First-principles data

crystal  system  functional  remark  result
a-SiO2 with a surface OH coverage of 4.1 per nm²  reaction [C4H10O3P]* + Mo(cht)(CO)3 → [C4H10O3P]Mo(cht)(CO)2* + CO (Mo(cht)(CO)3 = tricarbonyl(cycloheptatriene)molybdenum) at a full inhibitor layer of butylphosphonic acid (bound by BuPO3H2 + OH* → PC4H10O3* + H2O; 3.4 per nm²), less one molecule per cell,, 10 Pa gas pressure, 1.45 nm² cell  transition-state theory on rev-vdW-DF2//r2SCAN+rVV10  not checked against measurements; an unconfirmed saddle; one patch of a glass that a learned potential made; the slab has a lower form; with estimated vibrations  k_B T² d ln k/dT for the reaction from the adsorbed state at 250 °C 1.24 eV; log10 of the surface reaction rate constant relative to the adsorbed state, k in s⁻¹, T = 250 °C 1.3; log10 of the reverse rate constant in s⁻¹ at 250 °C 9.4; log10 of the fraction of impinging molecules that react at 250 °C -12.2
a-Si3N4 with 4.3 NH2/nm² and 4.3 NH/nm²  reaction N-H* + MoO2(acac)2 → N-MoO2(acac)* + Hacac (MoO2(acac)2 = bis(acetylacetonato)dioxomolybdenum), 10 Pa gas pressure, 2.33 nm² cell  transition-state theory on optB88-vdW//r2SCAN+rVV10  r2SCAN+rVV10 missed its lab check on sticking probabilities; a lower path may exist; its edge-sharing tetrahedra may be unusually reactive; one patch of a glass that a learned potential made; the slab has a lower form  k_B T² d ln k/dT for the reaction from the adsorbed state at 250 °C 0.61 eV; log10 of the surface reaction rate constant relative to the adsorbed state, k in s⁻¹, T = 250 °C 6.7; log10 of the reverse rate constant in s⁻¹ at 250 °C 9.9; log10 of the fraction of impinging molecules that react at 250 °C -0.8
clean Co(0001)  reaction MoCl5 → MoCl5* (between the inhibitors) at a full inhibitor layer of acetic acid (bound by AcOH → C2H3O2* + ½ H2; 6.8 per nm²), less one molecule per cell,, 10 Pa gas pressure, 1.47 nm² cell  transition-state theory on r2SCAN+rVV10  not checked against measurements; from a constrained structure, not a true saddle; the adsorbed precursor is ionized, so this holds only at about one per cell; the inhibitors move aside, over an unknown barrier; the top may be a constrained point on the way into the layer; with estimated vibrations  k_B T² d ln k/dT for the reaction from the adsorbed state at 400 °C 0.30 eV; log₁₀ of the Arrhenius prefactor for the surface reaction starting from the adsorbed state, in s⁻¹, at 400 °C 12.2; log10 of the surface reaction rate constant relative to the adsorbed state, k in s⁻¹, T = 400 °C 9.9; base-10 logarithm of the per-site forward rate in s⁻¹ at 400 °C, assuming no reverse reaction 4.1
clean Ru(0001)  reaction HfCl4 → HfCl3* + Cl* at a full inhibitor layer of benzotriazole (bound by benzotriazole → C6H5N3*; 1.9 per nm²), 10 Pa gas pressure, 1.57 nm² cell  transition-state theory on optB88-vdW//r2SCAN+rVV10  not checked against measurements; with estimated vibrations  k_B T² d ln k/dT for the reaction from the adsorbed state at 250 °C 0.23 eV; log10 of the surface reaction rate constant relative to the adsorbed state, k in s⁻¹, T = 250 °C 10.9; log10 of the reverse rate constant in s⁻¹ at 250 °C 12.0; base-10 logarithm of the per-site forward rate in s⁻¹ at 250 °C, assuming no reverse reaction 4.1
clean Cu(111)  reaction Hf(NMe2)4 → C8H23HfN4* + H* (by C-H scission; Hf(NMe2)4 = tetrakis(dimethylamido)hafnium) at a full inhibitor layer of butyl(dimethylamino)dimethylsilane (bound by SiMe2(nBu)(NMe2) → SiC8H20N* + ½ H2; 1.3 per nm²), 10 Pa gas pressure, 1.48 nm² cell  transition-state theory on optB88-vdW//r2SCAN+rVV10  not checked against measurements; with estimated vibrations  k_B T² d ln k/dT for the reaction from the adsorbed state at 250 °C 1.39 eV; log10 of the surface reaction rate constant relative to the adsorbed state, k in s⁻¹, T = 250 °C -3.5; log10 of the reverse rate constant in s⁻¹ at 250 °C 10.1; log10 of the fraction of impinging molecules that react at 250 °C -13.2
a-InGaZnO4 with a surface OH coverage of 6.9 per nm²  reaction O-H* + Ru(tmm)(CO)3 → O-Ru(CO)3(tmm·H)* (Ru(tmm)(CO)3 = tricarbonyl(trimethylenemethane)ruthenium), 10 Pa gas pressure, 1.16 nm² cell  transition-state theory on HSE06-D3(BJ)//r2SCAN+rVV10  r2SCAN+rVV10 missed its lab check on sticking probabilities; a lower path may exist; one patch of a glass that a learned potential made; the saddle may be that of another motion; the slab has a lower form  k_B T² d ln k/dT for the reaction from the adsorbed state at 250 °C 1.20 eV; log10 of the surface reaction rate constant relative to the adsorbed state, k in s⁻¹, T = 250 °C 0.8; log10 of the reverse rate constant in s⁻¹ at 250 °C 3.3; base-10 logarithm of the per-site forward rate in s⁻¹ at 250 °C, assuming no reverse reaction -4.6
clean W(110)  reaction Mo(NMe2)4 → Mo(NMe2)3* + NMe2* (Mo(NMe2)4 = tetrakis(dimethylamido)molybdenum), 10 Pa gas pressure, 1.13 nm² cell  transition-state theory on rev-vdW-DF2//r2SCAN+rVV10  this method missed its lab check on sticking probabilities; a higher saddle may lie on the way; a lower, reacted state exists; other bonds change too; the adsorbed molecule has a nearly broken bond  k_B T² d ln k/dT for the reaction from the adsorbed state at 250 °C 0.05 eV; log10 of the surface reaction rate constant relative to the adsorbed state, k in s⁻¹, T = 250 °C 12.5
bare Mo(110)  reaction [CHO2]* + MoCl5 → Cl* + [CHO2]MoCl4* at a full inhibitor layer of HCOOH (bound by HCOOH → CHO2* + ½ H2; 7.2 per nm²), 1.54 nm² cell, gas at 10 Pa  transition-state theory on optB88-vdW//r2SCAN+rVV10  not checked against measurements; each molecule is taken to wait as the bound ion; from a constrained structure, not a true saddle; the adsorbed precursor is ionized, so this holds only at about one per cell; the constraint may raise the top; with estimated vibrations  k_B T² d ln k/dT for the reaction from the adsorbed state at 400 °C 1.12 eV; log10 of the surface reaction rate constant relative to the adsorbed state, k in s⁻¹, T = 400 °C 3.6; base-10 logarithm of the per-site forward rate in s⁻¹ at 400 °C, assuming no reverse reaction 1.8
a-Al2O3 with a surface OH coverage of 7.2 per nm²  reaction O-H* + MoO2Cl2 → O-MoO2Cl* + HCl at a full inhibitor layer of trichloro(propyl)silane (bound by Si(nPr)Cl3 + H* → SiC3H7Cl2* + HCl; 2.7 per nm²), less one molecule per cell,, 10 Pa gas pressure, 1.11 nm² cell  transition-state theory on r2SCAN+rVV10  not checked against measurements; a higher saddle may lie on the way; one patch of a glass that a learned potential made; the slab has a lower form; with estimated vibrations  k_B T² d ln k/dT for the reaction from the adsorbed state at 400 °C 0.76 eV; log₁₀ of the Arrhenius prefactor for the surface reaction starting from the adsorbed state, in s⁻¹, at 400 °C 13.2; log10 of the surface reaction rate constant relative to the adsorbed state, k in s⁻¹, T = 400 °C 7.5; log10 of the reverse rate constant in s⁻¹ at 400 °C 9.1; log10 of the fraction of impinging molecules that react at 400 °C -2.3
a-Ta2O5 with a surface OH coverage of 4.7 per nm²  reaction O-H* + HfCl4 → O-HfCl3* + HCl at a full inhibitor layer of acetylacetone (enol) (bound by Hacac + OH* → C5H7O2* + H2O; 3.1 per nm²), 10 Pa gas pressure, 1.27 nm² cell  transition-state theory on r2SCAN+rVV10  not checked against measurements; one patch of a glass that a learned potential made; the slab has a lower form; with estimated vibrations  k_B T² d ln k/dT for the reaction from the adsorbed state at 250 °C 0.74 eV; log₁₀ of the Arrhenius prefactor for the surface reaction starting from the adsorbed state, in s⁻¹, at 250 °C 13.1; log10 of the surface reaction rate constant relative to the adsorbed state, k in s⁻¹, T = 250 °C 6.0; log10 of the reverse rate constant in s⁻¹ at 250 °C 5.5; Arrhenius activation energy of the gaseous product's desorption step, 250 °C 0.36 eV; log10(A_des / s⁻¹) for the gaseous product at 250 °C 15.5
amorphous HfO2 with 6.7 OH per nm²  reaction O-H* + BuCN → O-(BuCN·H)* (BuCN = pentanenitrile), 1.19 nm² cell, gas at 10 Pa  transition-state theory on optB88-vdW//r2SCAN+rVV10  r2SCAN+rVV10 missed its lab check on sticking probabilities; one patch of a glass that a learned potential made  k_B T² d ln k/dT for the reaction from the adsorbed state at 250 °C 1.34 eV; log10 of the surface reaction rate constant relative to the adsorbed state, k in s⁻¹, T = 250 °C -2.4; log10 of the reverse rate constant in s⁻¹ at 250 °C 0.4; base-10 logarithm of the per-site forward rate in s⁻¹ at 250 °C, assuming no reverse reaction -5.3
bare TiN(100) surface  reaction HfI4 → HfI3* + I*, 10 Pa gas pressure, 1.16 nm² cell  transition-state theory on optB88-vdW//r2SCAN+rVV10  r2SCAN+rVV10 missed its lab check on sticking probabilities  k_B T² d ln k/dT for the reaction from the adsorbed state at 250 °C 0.99 eV; log10 of the surface reaction rate constant relative to the adsorbed state, k in s⁻¹, T = 250 °C 3.3; log10 of the reverse rate constant in s⁻¹ at 250 °C 12.3; base-10 logarithm of the per-site forward rate in s⁻¹ at 250 °C, assuming no reverse reaction 3.2
Cu native-oxide surrogate, Cu2O(100) with 5.6 bridging OH per square nanometer  reaction Ru(tmm)(CO)3 → Ru(tmm)(CO)2* + CO (Ru(tmm)(CO)3 = tricarbonyl(trimethylenemethane)ruthenium), 10 Pa gas pressure, 1.43 nm² cell  transition-state theory on HSE06-D3(BJ)//r2SCAN+rVV10  r2SCAN+rVV10 missed its lab check on sticking probabilities; the saddle may be that of another motion  k_B T² d ln k/dT for the reaction from the adsorbed state at 250 °C 1.81 eV; log10 of the surface reaction rate constant relative to the adsorbed state, k in s⁻¹, T = 250 °C -5.7; log10 of the reverse rate constant in s⁻¹ at 250 °C 5.3; log10 of the fraction of impinging molecules that react at 250 °C -15.9